First-principles data

HSE06 predicts that Cl substituting for Br in CsScMnBr6 (P312) (5.56% Cl) has a computed largest energy gap near the Fermi level of 4.083 eV, a computed HOMO-LUMO gap of 4.083 eV, a total magnetic moment per cell of 15 μ_B and a largest local magnetic moment (spin contribution) of 4.668 μ_B.
WC gives Ni incorporated on the Co sublattice in CoAuK<sub>2</sub>O<sub>4</sub> (Pm) (1 of 4 replaced) a total magnetic moment per cell of 7 μ_B and a largest local magnetic moment (spin contribution) of 1.531 μ_B.
HSE06 gives a neutral Ga-on-Sn antisite in SnAl<sub>3</sub>Ga<sub>2</sub>Ba<sub>5</sub> (P-6m2) (44 atoms per supercell) (remark: doubtful) a density of states within about 0.4 eV of the Fermi energy of 0.377 states/eV per atom.
r2SCAN gives the (11-20) facet of ordered Si<sub>0.5</sub>Sn<sub>0.5</sub> (P6<sub>3</sub>mc) (6.3 Å film with H-terminated surfaces) a film thickness t between the outermost non-hydrogen atom centers of 4.182 angstrom and a shortest distance between non-H atoms of 2.586 angstrom.
SG4 predicts that the (10-10) facet of PdMgF<sub>6</sub> (R-3) (slab thickness = 7.2 Å) (remark: doubtful: it includes the strain energy of another functional's geometry) has a surface energy σ of 1.0 J m⁻².
PBEsol gives Nb<sub>4</sub>Hf<sub>2</sub>C<sub>3</sub> (C2/m) a speed of sound (longitudinal, polycrystalline) of 5.899 km/s, a transverse elastic wave velocity in the polycrystal of 3.256 km/s and a θ<sub>D</sub>^el of 443.7 K.
r2SCAN gives Pb incorporated on the Cu sublattice (6-fold site) in Cu<sub>4</sub>CaP<sub>2</sub> (R-3m) (1 of 16 replaced) a lattice parameter along the a axis of 4.066 angstrom, a lattice parameter c of 22.91 angstrom, a mean dopant-site bond length (CN = 6) of 2.747 angstrom and a volume change per atom of 6.173 %.
r2SCAN gives AlMn<sub>2</sub>Si (P4/mmm) a net magnetization of 0.7 μ_B/atom.
LAK gives Cu<sub>2</sub>YSi<sub>2</sub> (Fmmm) a density of states within about 0.4 eV of the Fermi energy of 0.210 states/eV per atom.
r2SCAN predicts that the (110) facet of TiZr<sub>2</sub>Hf<sub>2</sub>N<sub>5</sub> (I4mm) (slab thickness = 4.5 Å) has a surface energy σ of 1.6 J m⁻².
SevenNet-l3i5 (machine-learned potential) predicts that NiCoPdIrSi<sub>2</sub> (Pmm2) has a bulk modulus B of 243 GPa.
r2SCAN gives InNaFr<sub>2</sub>F<sub>6</sub> (Fm-3m) an effective mass of electrons of 0.47 mₑ.
HSE06 gives the (110) facet of ZnRhSb (F-43m) (slab thickness = 8.6 Å) a workfunction of 4.6 eV.
PBEsol predicts that SnAu<sub>3</sub>Pd<sub>4</sub> (I4/mmm) has a C33 of 204.0 GPa, a C44 of 79.01 GPa, an isotropic Poisson ratio (VRH) of 0.387, a speed of sound (longitudinal, polycrystalline) of 4.024 km/s, a transverse elastic wave velocity in the polycrystal of 1.728 km/s and a θ<sub>D</sub>^el of 230.5 K.
optB88-vdW predicts that a neutral As vacancy in Ca<sub>2</sub>BaAs<sub>2</sub>O<sub>8</sub> (R-3) (26 atoms per supercell) (remark: doubtful: the cell, or its vacuum, may be too small for this result) has a largest local magnetic moment (spin contribution) of 0.572 μ_B.
r2SCAN predicts that monoclinic MnCO3 (manganese(II) carbonate) (P2/c, no. 13) (remark: not the ground state) has a largest local magnetic moment (spin contribution) of 4.419 μ_B. Experiment gives MnCO3 (calcite, R-3c) an ordered moment of 5 μB (for Mn).
HSE06 predicts that the (100) facet of ZnCd<sub>2</sub>Mg<sub>2</sub>S<sub>5</sub> (Imm2) (slab thickness = 6.0 Å) has a computed energy gap of 3.1 eV.
r²SCAN+D3(BJ) gives a neutral Be-on-As antisite in K4BeAs2 (R-3m) (49-atom cell) a total magnetic moment per cell of 3 μ_B and a largest local magnetic moment (spin contribution) of 0.376 μ_B.
HSE06 predicts that Cl incorporated on the O sublattice (site 2 of 2) in FeNaO<sub>2</sub> (Pc) (1 of 16 replaced) has a computed largest energy gap near the Fermi level of 2.284 eV, a computed HOMO-LUMO gap of 2.284 eV, a total magnetic moment per cell of 1 μ_B and a largest local magnetic moment (spin contribution) of 3.891 μ_B.
HSE06 gives ZrAsS (C2/m) a density of states within about 0.4 eV of the Fermi energy of 0.136 states/eV per atom.
PBEsol predicts that the (11-20) facet of NiPt<sub>2</sub>Co (R-3m) (slab thickness = 4.0 Å) has a surface energy σ of 2.4 J m⁻².
HSE06 gives Ti4Nb3N7 (C2/m) a density of states within about 0.4 eV of the Fermi energy of 0.288 states/eV per atom.
SevenNet-l3i5 (machine-learned potential) predicts that Sn<sub>4</sub>Co (I4<sub>1</sub>/acd) has an enthalpy of formation of -0.1 eV atom⁻¹.
optPBE-vdW predicts that AlCo<sub>2</sub>Ta<sub>2</sub>Sb (I-42d) (remark: doubtful) has an effective mass of electrons of 1.18 mₑ.
r2SCAN predicts that a neutral Sr vacancy (next to 5 Ga and 3 Ir) in Sr2IrGa2 (C2/m) (30-atom cell) has a density of states within about 0.4 eV of the Fermi energy of 0.633 states/eV per atom.
PBEsol gives Cr<sub>2</sub>MnSe<sub>4</sub> (P-1) a lattice parameter along the a axis of 3.572 angstrom, a b of 6.234 angstrom and a lattice parameter c of 6.783 angstrom.
optPBE-vdW predicts that the (100) facet of CoCeGe<sub>3</sub> (I4mm) (slab thickness = 4.3 Å) has a density of states within about 0.2 eV of the Fermi energy of 1.315 states/eV per atom.
SG4 predicts that the (10-10) facet of PbCa<sub>2</sub>Br<sub>6</sub> (P-31m) (slab thickness = 18.9 Å) has an EA of 2.6 eV.
HISS predicts that the (100) surface of PtNi3Al4 (I4/mmm) (10.3 Å film) has a workfunction of 5.0 eV.
rev-vdW-DF2 predicts that In incorporated on the Mo sublattice in MoTaN (P4/nmm) (1 of 8 replaced) has a density of states within about 0.4 eV of the Fermi energy of 0.343 states/eV per atom.
GAM predicts that Sn substituting for V in Cs2AgVS4 (Fddd) (25% Sn) has a largest local magnetic moment (spin contribution) of 0.086 μ_B.
SOGGA predicts that MnUBa<sub>2</sub>S<sub>2</sub>O<sub>4</sub> (I4/mmm) (remark: doubtful: the cell and its end members may not have kept one structure) has a Ba<sub>2</sub>UMnO<sub>6</sub>–Ba<sub>2</sub>UMnS<sub>6</sub> mixing energy (Fm-3m endmembers as reference) of 59.55 meV per atom.